DFT results

## single Cu adatom at an A step (with a square microfacet) of Re(0001)
r²SCAN+rVV10 results
nearest-neighbour distance to Re at the foot of the step: 2.54 Å
Bader net atomic charge at the bottom of the step: -0.07 e
magnitude of the Hirshfeld spin moment at the step's foot: 0.00 μ_B